| compound | symmetry | case | observed | theory | result |
|---|---|---|---|---|---|
| MoVB4 | R-3m | - | - | r2SCAN meta-GGA | density 6.24 g/cm³; energy above competing phases 2 meV/atom; cohesive energy 6.45 eV/atom; states at Fermi level 0.34 per eV per atom |
| CaC2 | C2/m | - | CaC2 (C11 tetragonal, I4/mmm): density 2.22 g/cm³ | r2SCAN meta-GGA | density 2.19 g/cm³; energy above competing phases 107 meV/atom; cohesive energy 5.90 eV/atom |
| Cr5Ca2O10 | C2/m | - | - | r2SCAN+U | density 4.11 g/cm³; states at Fermi level 0.12 per eV per atom |
| V2MgO6 | I4/mmm | - | - | r2SCAN meta-GGA | density 1.49 g/cm³; cohesive energy 5.74 eV/atom |
| PbIBr | I4/m | - | - | r2SCAN+rVV10 | density 5.17 g/cm³; energy above competing phases 53 meV/atom; cohesive energy 2.86 eV/atom |
| VCrLi2O4 | R-3m | - | - | r2SCAN+U | density 4.25 g/cm³ |
| β-AlLiO2 | - | - | density 2.685 g/cm³ (β, orthorhombic) | r2SCAN+rVV10 | density 2.75 g/cm³; energy above competing phases 23 meV/atom; cohesive energy 5.76 eV/atom |
| In3Ba3Ge20 | Pm-3n | - | - | DFT (PBEsol) | density 5.65 g/cm³; states at Fermi level 0.39 per eV per atom |
| CsAgTe | P63/mmc | - | - | r2SCAN meta-GGA | density 5.39 g/cm³; cohesive energy 2.73 eV/atom |
| NbBiBa2O6 | R3 | non-spin-polarized | - | DFT (PBE) | density 6.90 g/cm³; cohesive energy 5.67 eV/atom |
| CrSi2P2Cl2 | Cm | - | - | r2SCAN meta-GGA | density 2.56 g/cm³; cohesive energy 3.86 eV/atom |
| C3O3N3Br3 | Cm | - | - | r2SCAN+D4 | density 2.96 g/cm³; energy above competing phases 293 meV/atom |
| Cu2WCl6 | P21/c | - | - | r2SCAN meta-GGA | density 4.28 g/cm³; energy above competing phases 31 meV/atom; cohesive energy 3.44 eV/atom |
| NiRbO2 | Pna21 | - | - | r2SCAN+U | density 4.51 g/cm³; energy above competing phases 63 meV/atom |
| W2CoLi2O8 | P-1 | - | - | r2SCAN meta-GGA | density 7.00 g/cm³; energy above competing phases -8 meV/atom; cohesive energy 5.81 eV/atom |
| OsO2 | P21/c | - | OsO2 (rutile, P42/mnm): density 11.4 g/cm³ | DFT (PBEsol) | density 11.82 g/cm³; states at Fermi level 0.62 per eV per atom |
| perovskite TcCaO3 | - | - | - | DFT (PBE) | density 5.25 g/cm³; energy above competing phases -22 meV/atom; cohesive energy 5.76 eV/atom |
| Ga2PdLi | Fm-3m | - | - | DFT (PBE) | density 7.09 g/cm³; energy above competing phases -32 meV/atom; cohesive energy 3.16 eV/atom; states at Fermi level 0.27 per eV per atom |
| VRuBaF9 | R3m | - | - | r2SCAN+rVV10 | density 3.90 g/cm³; energy above competing phases 181 meV/atom; cohesive energy 4.71 eV/atom |
| MnCo3F12 | P-1 | - | - | HSE06 hybrid DFT | density 3.67 g/cm³ |
| AuCs3O | P63/mmc | - | - | r2SCAN+rVV10 | density 5.71 g/cm³; energy above competing phases -16 meV/atom; cohesive energy 2.67 eV/atom |
| HfUBa2O6 | Fm-3m | - | - | r2SCAN meta-GGA | density 8.13 g/cm³; cohesive energy 6.80 eV/atom |
| SrGeO3 | Pm-3m | - | SrGeO3 (triclinic, P-1): density 4.47 g/cm³ (direct density measurement) | r2SCAN meta-GGA | density 6.29 g/cm³; cohesive energy 5.28 eV/atom |
| Al2MoTi3 | P-3m1 | - | - | DFT (PBE) | density 5.05 g/cm³; cohesive energy 5.18 eV/atom; states at Fermi level 0.52 per eV per atom |
| KBF4 | F-43m | - | KBF4 (orthorhombic, Pnma): density 2.498 g/cm³ | DFT (PBE) | density 2.07 g/cm³; energy above competing phases 44 meV/atom; cohesive energy 4.94 eV/atom |
| Ir2NpGe2 | I4/mmm | - | - | r2SCAN meta-GGA | density 14.13 g/cm³; cohesive energy 5.99 eV/atom; states at Fermi level 0.424 per eV per atom |
| BeB2F8 | I4122 | - | - | r2SCAN meta-GGA | density 1.64 g/cm³; cohesive energy 5.21 eV/atom |
| FeCaN2 | I-42d | - | - | r2SCAN meta-GGA | density 4.16 g/cm³; cohesive energy 4.63 eV/atom; states at Fermi level 0.31 per eV per atom |
| CdV2O6 | Pm | - | CdV2O6 (C2/m): density 4280 kg/m³ | r2SCAN+rVV10 | density 4.21 g/cm³; energy above competing phases 67 meV/atom; cohesive energy 5.42 eV/atom |
| Ni11CeSb | Imm2 | - | - | DFT (PBE) | density 8.99 g/cm³; energy above competing phases 56 meV/atom; cohesive energy 4.72 eV/atom; states at Fermi level 1.35 per eV per atom |
| NaCu3Nb4O12 | Im-3 | - | - | r2SCAN meta-GGA | density 5.88 g/cm³; cohesive energy 5.89 eV/atom; states at Fermi level 0.07 per eV per atom |
| LiBa3 | Pm-3m | - | - | r2SCAN meta-GGA | density 3.13 g/cm³; cohesive energy 1.83 eV/atom; states at Fermi level 1.48 per eV per atom |